Simulation summary

1. orthorhombic W2ReMoSn2 [No. 63]: r2SCAN+rVV10 atomic volume 18.2 Å3/atom
2. tetragonal MoRh3Al2 [No. 123]: HSE06 hybrid DFT atomic volume 13.4 Å3/atom